Computed values

According to DFT-r2SCAN, InAlN2 (P3m1) (-1.5% uniaxial strain along [0001]) has an atomic volume of 13 A^3/atom.
At the DFT-r2SCAN level, tetragonal CrNi$_{2}$Pd (No. 123) shows an atomic volume of 12 A^3/atom.
At the DFT-r2SCAN level, monoclinic Cd$_{2}$Sn$_{3}$O$_{8}$ (No. 12) (at p = 1.5 GPa) shows an atomic volume of 13 A^3/atom.
According to HISS, monoclinic Ta$_{2}$GaAl (No. 5) has an atomic volume of 16 A^3/atom.
At the r2SCAN-L level, trigonal Ni$_{2}$Ga$_{2}$Sn (No. 164) shows an atomic volume of 15 A^3/atom.
According to DFT-HSE06, rhombohedral MgCd$_{2}$Zn$_{2}$O$_{5}$ (No. 160) (biaxially strained by -1% in the (10$\bar{1}$0) plane) has an atomic volume of 13 A^3/atom.
At the DFT (LDA) level, cubic PdAl$_{2}$ (No. 225) shows an atomic volume of 17 A^3/atom.
At the DFT-r2SCAN level, Ta3Cd (Cmmm) shows an atomic volume of 19 A^3/atom.